Formula & System & Theory & Remark & Result \\
\hline
boron-doped wurtzite AlN (8.33% of cation sites) & (0001) film, biaxial strain ε = +1%, one Al$_{44}$B$_{4}$N$_{48}$ quasirandom cell, no domain walls & LDA & not checked against measurements & e33 1.81 C/m2; e31 -0.58 C/m2; e15 -0.23 C/m2; effective e$_{31}$ of a clamped film -1.17 C/m2 \\
wurtzite AlN with 16.7% Mg and 16.7% Ti on the cation sublattice & (0001) film, biaxial strain ε = -2%, one Al$_{32}$Mg$_{8}$Ti$_{8}$N$_{48}$ quasirandom cell, no domain walls & PBEsol & not checked against measurements & e33 1.40 C/m2; e31 -0.71 C/m2; e15 -0.39 C/m2; effective e$_{31}$ of a clamped film -1.29 C/m2 \\
gadolinium-doped wurtzite Al$_{0.75}$Sc$_{0.25}$N (2.08% of cation sites) & zero external stress, random alloy modelled by one Al$_{35}$Sc$_{12}$GdN$_{48}$ SQS, no domain walls & r2SCAN & not checked against measurements & e33 2.14 C/m2; e31 -0.67 C/m2; e15 -0.28 C/m2; effective e$_{31}$ of a clamped film -1.76 C/m2 \\
polar Pca2₁ phase of ZrO$_{2}$ doped with N on 3.12% of anion sites and compensated by vacancies on 1.56% of O sites & Zr$_{32}$O$_{61}$N$_{2}$ cell, single-domain (111) film at 0% equibiaxial strain, index 1 for the long axis and 3 for the direction of polarization with respect to fluorite & r²SCAN+rVV10 & not checked against measurements & e33 -1.30 C/m2; e31 -1.34 C/m2; e32 -1.64 C/m2; e15 -0.18 C/m2; e24 0.70 C/m2 \\
boron-doped wurtzite AlN (20.8% of cation sites) & zero external stress, random alloy modelled by one Al$_{38}$B$_{10}$N$_{48}$ SQS, no domain walls & PBEsol & not checked against measurements & e33 1.24 C/m2; e31 -0.49 C/m2; e15 -0.21 C/m2; effective e$_{31}$ of a clamped film -0.87 C/m2 \\
polar orthorhombic (Pca21) Hf0.5Zr0.5O2 with Ga on 6.25% of the cation sites and compensating vacancies on 1.56% of the O sites & (001) film at -1% biaxial strain, one quasi-random Hf15Zr15Ga2O63 cell, single domain, axis 1 the long one and 3 along the polarization as counted from fluorite & LDA & not checked against measurements & e33 -0.87 C/m2; e31 -0.31 C/m2; e32 -1.39 C/m2; e15 0.03 C/m2; e24 1.03 C/m2 \\
Pca2₁ HfO$_{2}$ with In on 3.12% and Ta on 3.12% of the cation sites & unstressed, one Hf$_{30}$InTaO$_{64}$ special quasi-random structure, single-domain, long axis labelled 1, positive 3 along the polarization relative to the fluorite parent phase & PBEsol & not checked against measurements & e33 -1.34 C/m2; e31 -1.67 C/m2; e32 -1.41 C/m2; e15 -0.24 C/m2; e24 0.68 C/m2 \\
erbium-doped Hf$_{0.5}$Zr$_{0.5}$O$_{2}$ in the polar Pca2_1 phase, Er on 6.25% of cation sites with compensating V_O on 1.56% of O sites & ε$_{biax}$ = 0%, (001) film, one Hf$_{15}$Zr$_{15}$Er$_{2}$O$_{63}$ SQS, monodomain, axes: 1 long, 3 along P (P = 0 in fluorite) & LDA & not checked against measurements & e33 -1.49 C/m2; e31 -0.89 C/m2; e32 -1.44 C/m2; e15 -0.10 C/m2; e24 0.72 C/m2 \\
wurtzite Al0.67Sc0.33N with As on 2.08% of the anion sites & stress-free, one quasi-random Al32Sc16N47As cell, single domain & LDA & not checked against measurements & e33 2.68 C/m2; e31 -0.76 C/m2; e15 -0.27 C/m2; effective e$_{31}$ of a clamped film -2.57 C/m2 \\
gadolinium-doped HfO$_{2}$ in the polar Pca2_1 phase, Gd on 6.25% of cation sites with compensating V_O on 1.56% of O sites & ε$_{biax}$ = -3%, (111) film, one Hf$_{30}$Gd$_{2}$O$_{63}$ SQS, monodomain, axes: 1 long, 3 along P (P = 0 in fluorite) & PBEsol & not checked against measurements & e33 -1.95 C/m2; e31 -0.80 C/m2; e32 -1.59 C/m2; e15 -0.07 C/m2; e24 0.83 C/m2 \\
calcium-doped HfO$_{2}$ in the polar Pca2_1 phase, Ca on 3.12% of cation sites with compensating V_O on 1.56% of O sites & ε$_{biax}$ = -3%, (111) film, one Hf$_{31}$CaO$_{63}$ SQS, monodomain, axes: 1 long, 3 along P (P = 0 in fluorite) & LDA & not checked against measurements & e33 -2.26 C/m2; e31 -0.75 C/m2; e32 -1.70 C/m2; e15 -0.01 C/m2; e24 0.73 C/m2 \\
wurtzite GaN with Be on 8.33% of the cation sites and O on 8.33% of the anion sites & stress-free, one quasi-random Ga44Be4N44O4 cell, single domain & r2SCAN & not checked against measurements & e33 0.97 C/m2; e31 0.11 C/m2; e15 -0.10 C/m2; effective e$_{31}$ of a clamped film -0.09 C/m2 \\
polar orthorhombic (Pca21) Hf0.5Zr0.5O2 with Sc on 6.25% of the cation sites and Ta on 6.25% of the cation sites & stress-free, one quasi-random Hf14Zr14Sc2Ta2O64 cell, single domain, axis 1 the long one and 3 along the polarization as counted from fluorite & PBEsol & not checked against measurements & e33 -1.42 C/m2; e31 -1.69 C/m2; e32 -1.58 C/m2; e15 -0.28 C/m2; e24 0.72 C/m2 \\
polar orthorhombic (space group No. 29) ZrO$_{2}$ co-substituted with Y (6.25% of cation sites) and Ce (3.12% of cation sites) plus compensating O-site vacancies (1.56% of O sites) & unstressed, one Zr$_{29}$Y$_{2}$CeO$_{63}$ special quasi-random structure, single-domain, long axis labelled 1, positive 3 along the polarization relative to the fluorite parent phase & HSE06 & not checked against measurements & e33 -1.16 C/m2; e31 -1.49 C/m2; e32 -1.61 C/m2; e15 -0.19 C/m2; e24 0.65 C/m2 \\
lanthanum-doped wurtzite Al$_{0.75}$Sc$_{0.25}$N (16.7% of cation sites) & (0001) film, biaxial strain ε = -3%, one Al$_{28}$Sc$_{12}$La$_{8}$N$_{48}$ quasirandom cell, no domain walls & r²SCAN+rVV10 & not checked against measurements & e33 1.16 C/m2; e31 -0.83 C/m2; e15 -0.87 C/m2; effective e$_{31}$ of a clamped film -1.33 C/m2 \\
antimony-doped wurtzite GaN (25% of cation sites) & zero external stress, random alloy modelled by one Ga$_{36}$Sb$_{12}$N$_{48}$ SQS, no domain walls & r²SCAN+rVV10 & not checked against measurements; functionals disagree widely & e33 -0.31 C/m2 \\
wz-ZnO with Ga and compensating vacancies on 4.17% and 2.08% of the cation lattice sites, respectively & zero external stress, random alloy modelled by one Zn$_{45}$Ga$_{2}$O$_{48}$ SQS, no domain walls & PBEsol & not checked against measurements & e33 1.21 C/m2; e31 -0.72 C/m2; e15 -0.47 C/m2; effective e$_{31}$ of a clamped film -1.33 C/m2 \\
wurtzite GaN with 8.33% Zn and 8.33% Ti on the cation sublattice & zero external stress, random alloy modelled by one Ga$_{40}$Zn$_{4}$Ti$_{4}$N$_{48}$ SQS, no domain walls & PBEsol & not checked against measurements & e33 0.87 C/m2; e31 -0.42 C/m2; e15 -0.24 C/m2; effective e$_{31}$ of a clamped film -0.68 C/m2 \\
gallium-doped wurtzite Al$_{0.75}$Sc$_{0.25}$N (16.7% of cation sites) & (0001) film, biaxial strain ε = +3%, one Al$_{28}$Sc$_{12}$Ga$_{8}$N$_{48}$ quasirandom cell, no domain walls & PBEsol & not checked against measurements & e33 3.09 C/m2; e31 -0.59 C/m2; e15 -0.12 C/m2; effective e$_{31}$ of a clamped film -2.74 C/m2 \\
polar orthorhombic Hf$_{0.5}$Zr$_{0.5}$O$_{2}$ with Ce substituting for 25% of the cations & unstressed, one Hf$_{12}$Zr$_{12}$Ce$_{8}$O$_{64}$ special quasi-random structure, single-domain, long axis labelled 1, positive 3 along the polarization relative to the fluorite parent phase & PBEsol & not checked against measurements; functionals disagree widely & e33 -0.85 C/m2 \\
magnesium-doped HfO$_{2}$ in the polar Pca2_1 phase, Mg on 6.25% of cation sites with compensating V_O on 3.12% of O sites & ε$_{biax}$ = +2%, (111) film, one Hf$_{30}$Mg$_{2}$O$_{62}$ SQS, monodomain, axes: 1 long, 3 along P (P = 0 in fluorite) & LDA & not checked against measurements & e33 -0.74 C/m2; e31 -0.61 C/m2; e32 -1.01 C/m2; e15 0.12 C/m2; e24 0.82 C/m2 \\
wurtzite Al$_{0.75}$Sc$_{0.25}$N with substitutional Ca (4.17% of cations) and substitutional O (4.17% of anions) & zero external stress, random alloy modelled by one Al$_{34}$Sc$_{12}$Ca$_{2}$N$_{46}$O$_{2}$ SQS, no domain walls & r2SCAN & not checked against measurements & e33 2.15 C/m2; e31 -0.69 C/m2; e15 -0.28 C/m2; effective e$_{31}$ of a clamped film -1.81 C/m2 \\
wurtzite ZnO with Be on 25% of the cation sites & (0001) film at +3% biaxial strain, one quasi-random Zn36Be12O48 cell, single domain & LDA & not checked against measurements & e33 1.72 C/m2; e31 -0.37 C/m2; e15 -0.31 C/m2; effective e$_{31}$ of a clamped film -1.27 C/m2 \\
wurtzite GaN with 8.33% Be and 8.33% Ge on the cation sublattice & zero external stress, random alloy modelled by one Ga$_{40}$Be$_{4}$Ge$_{4}$N$_{48}$ SQS, no domain walls & HSE06 & not checked against measurements & e33 0.64 C/m2; e31 -0.38 C/m2; e15 -0.25 C/m2; effective e$_{31}$ of a clamped film -0.53 C/m2 \\
B4 AlN with 8.33% As occupancy of the anion site & relaxed lattice, Al$_{48}$N$_{44}$As$_{4}$ simulation cell, single ferroelectric domain & r²SCAN+rVV10 & not checked against measurements & e33 1.39 C/m2; e31 -0.45 C/m2; e15 -0.28 C/m2; effective e$_{31}$ of a clamped film -0.81 C/m2 \\
antimony-doped wurtzite AlN (25% of cation sites) & zero external stress, random alloy modelled by one Al$_{36}$Sb$_{12}$N$_{48}$ SQS, no domain walls & r2SCAN & not checked against measurements & e33 0.13 C/m2; e31 0.30 C/m2; e15 -0.16 C/m2; effective e$_{31}$ of a clamped film 0.25 C/m2 \\
wurtzite AlN with 16.7% Mg and 16.7% Zr on the cation sublattice & (0001) film, biaxial strain ε = 0%, one Al$_{32}$Mg$_{8}$Zr$_{8}$N$_{48}$ quasirandom cell, no domain walls & PBEsol & not checked against measurements & e33 2.49 C/m2; e31 -0.72 C/m2; e15 -0.32 C/m2; effective e$_{31}$ of a clamped film -2.15 C/m2 \\
cadmium-doped HfO$_{2}$ in the polar Pca2_1 phase, Cd on 3.12% of cation sites with compensating V_O on 1.56% of O sites & unstressed, one Hf$_{31}$CdO$_{63}$ special quasi-random structure, single-domain, long axis labelled 1, positive 3 along the polarization relative to the fluorite parent phase & r²SCAN+rVV10 & not checked against measurements & e33 -1.26 C/m2; e31 -1.38 C/m2; e32 -1.42 C/m2; e15 -0.18 C/m2; e24 0.59 C/m2 \\
w-AlN with Be at 18.8% of the metal sites and charge-balancing vacancies at 6.25% of the N sites & zero external stress, random alloy modelled by one Al$_{39}$Be$_{9}$N$_{45}$ SQS, no domain walls & r²SCAN+rVV10 & not checked against measurements & e33 1.39 C/m2; e31 -0.50 C/m2; e15 -0.24 C/m2; effective e$_{31}$ of a clamped film -0.94 C/m2 \\
polar orthorhombic ZrO$_{2}$ with Ce substituting for 25% of the cations & unstressed, one Zr$_{24}$Ce$_{8}$O$_{64}$ special quasi-random structure, single-domain, long axis labelled 1, positive 3 along the polarization relative to the fluorite parent phase & PBEsol & not checked against measurements; the polar phase is strongly distorted; functionals disagree widely & e33 0.30 C/m2 \\
wz-AlN with Zr and compensating vacancies on 6.25% and 2.08% of the cation lattice sites, respectively & (0001) film, biaxial strain ε = -3%, one Al$_{44}$Zr$_{3}$N$_{48}$ quasirandom cell, no domain walls & LDA & not checked against measurements & e33 2.21 C/m2; e31 -0.96 C/m2; e15 -0.57 C/m2; effective e$_{31}$ of a clamped film -1.79 C/m2 \\
polar orthorhombic (Pca21) HfO2 with La on 6.25% of the cation sites, Al on 6.25% of the cation sites and compensating vacancies on 3.12% of the O sites & stress-free, one quasi-random Hf28La2Al2O62 cell, single domain, axis 1 the long one and 3 along the polarization as counted from fluorite & PBEsol & not checked against measurements; the polar phase is strongly distorted & e33 -1.49 C/m2; e31 -1.10 C/m2; e32 -1.68 C/m2; e15 -0.17 C/m2; e24 0.72 C/m2 \\